Computed values

transition-state theory on r2SCAN+rVV10 run on H-terminated Si0.5Ge0.5(100)-(2×1) with one H per dimer atom, etch step (*Ge)(*GeH)(*Si)SiF + HF(g) + H2O(g) → (*Ge)(*GeH)SiF2 + *SiH + H2O(g) (HF breaking the Si-Si back bond, with H2O as the proton's relay), at the Si that starts bonded to F at 1.61, Si at 2.36, Ge at 2.40 and Ge at 2.46 Å, whose 2.36 Å bond breaks, 1.22 nm² cell (remark: this method missed its lab check on barriers; one random arrangement of the alloy) finished: log10 of the rate constant of crossing the barrier in s⁻¹ (from the adsorbed state, 25 °C) = -7.3, log10 of the rate constant of crossing the barrier in s⁻¹ (from the adsorbed state, 250 °C) = 0.6, log10 of the rate constant of crossing the barrier in s⁻¹ (from the adsorbed state, 600 °C) = 4.7
transition-state theory on rev-vdW-DF2//r2SCAN+rVV10 run on otherwise Cl-terminated Si(001)-(2×1), reaction Si4H10(g) → Si2H5* + Si2H5* (dissociative adsorption) at the two atoms of one dimer (bare Si and bare Si), 2.36 nm² cell (remark: r2SCAN+rVV10 missed its lab check on barriers; a lower path may exist) finished: log10 of the rate constant of crossing the barrier in s⁻¹ (from the adsorbed state, 800 °C) = 9.6, log10 of the rate constant of crossing the barrier in s⁻¹ (from the adsorbed state, 1000 °C) = 10.0
transition-state theory on HSE06-D3(BJ)//r2SCAN+rVV10 with a CCSD(T) cluster correction run on single-silanol-terminated (101) surface of α-cristobalite SiO2 with a hydroxyl density of 4.9 nm⁻², etch step (*O)3TiF + HF(g) + H2O(g) → (*O)2TiF2···*OH + H2O(g) (HF adding across the Ti-O back bond, with H2O as the proton's relay; Ti in place of the reacting Si atom), 1.63 nm² cell (remark: r2SCAN+rVV10 missed its lab check on barriers; a lower adsorbed state, with the proton already passed, may exist; the products lie above the transition state) finished: log10 of the rate constant of crossing the barrier in s⁻¹ (from the adsorbed state, 25 °C) = 7.9, log10 of the rate constant of crossing the barrier in s⁻¹ (from the adsorbed state, 250 °C) = 9.8, log10 of the rate constant of crossing the barrier in s⁻¹ (from the adsorbed state, 600 °C) = 10.9